| Crystal | Symmetry | System | Functional | Remark | Result |
|---|---|---|---|---|---|
| wurtzite beryllium oxide | P6₃mc | substitutional Sb impurity at the Be site | DD-RSH-CAM | - | r_min(Sb–O), charge state q = +3 1.85 angstrom; distance of the Sb atom from the lattice site, charge +3 0.22 angstrom; r_min(Sb–O), charge state q = +2 1.93 angstrom; distance of the Sb atom from the lattice site, charge +2 0.05 angstrom; r_min(Sb–O), charge state q = +1 2.01 angstrom; distance of the Sb atom from the lattice site, charge +1 0.05 angstrom |
| WO3 | P21/c | Sb on W's site | DFT (r2SCAN) | this charge state isn't settled | r_min(Sb–O), charge state q = +2 1.88 angstrom; distance of the Sb atom from the lattice site, charge +2 0.55 angstrom; r_min(Sb–O), charge state q = 0 1.93 angstrom; distance of the Sb atom from the lattice site, charge 0 0.26 angstrom; r_min(Sb–O), charge state q = -1 1.91 angstrom; distance of the Sb atom from the lattice site, charge -1 0.09 angstrom |
| C-type yttrium oxide | - | substitutional Sb impurity at the Y site, on the 8a site with 6 O neighbours at a mean 2.28 Å | hybrid DFT (HSE06) | - | r_min(Sb–O), charge state q = +2 2.02 angstrom; distance of the Sb atom from the lattice site, charge +2 0.00 angstrom; r_min(Sb–O), charge state q = 0 2.12 angstrom; distance of the Sb atom from the lattice site, charge 0 0.07 angstrom; r_min(Sb–O), charge state q = -2 2.25 angstrom; distance of the Sb atom from the lattice site, charge -2 0.83 angstrom |
| c-indium oxide | - | substitutional Sb impurity at the In site, on the 8a site with 6 O neighbours at a mean 2.18 Å | hybrid DFT (HSE06) | - | r_min(Sb–O), charge state q = +2 2.01 angstrom; distance of the Sb atom from the lattice site, charge +2 0.01 angstrom |
| cubic scandium oxide | Ia3̄ | substitutional Sb impurity at the Sc site, on the 8a site with 6 O neighbours at a mean 2.12 Å | DFT (r2SCAN) | - | r_min(Sb–O), charge state q = +2 1.98 angstrom; distance of the Sb atom from the lattice site, charge +2 0.01 angstrom; r_min(Sb–O), charge state q = 0 2.17 angstrom; distance of the Sb atom from the lattice site, charge 0 0.14 angstrom |
| YAG (Y3Al5O12) | Ia-3d | Sb on Al's site, on the 16a site with 6 O neighbours at a mean 1.92 Å | DD-RSH-CAM | - | r_min(Sb–O), charge state q = +2 1.95 angstrom; distance of the Sb atom from the lattice site, charge +2 0.00 angstrom; r_min(Sb–O), charge state q = 0 2.21 angstrom; distance of the Sb atom from the lattice site, charge 0 0.00 angstrom |
| polar orthorhombic zirconia | - | substitutional Sb impurity at the Zr site | hybrid DFT (HSE06) | - | r_min(Sb–O), charge state q = +1 1.95 angstrom; distance of the Sb atom from the lattice site, charge +1 0.22 angstrom; r_min(Sb–O), charge state q = -1 2.08 angstrom; distance of the Sb atom from the lattice site, charge -1 0.19 angstrom |
| ZnO (zinc oxide) | - | substitutional Sb impurity at the Zn site | DFT (r2SCAN) | - | r_min(Sb–O), charge state q = +3 1.91 angstrom; distance of the Sb atom from the lattice site, charge +3 0.03 angstrom; r_min(Sb–O), charge state q = +2 1.99 angstrom; distance of the Sb atom from the lattice site, charge +2 0.01 angstrom; r_min(Sb–O), charge state q = +1 2.05 angstrom; distance of the Sb atom from the lattice site, charge +1 0.16 angstrom |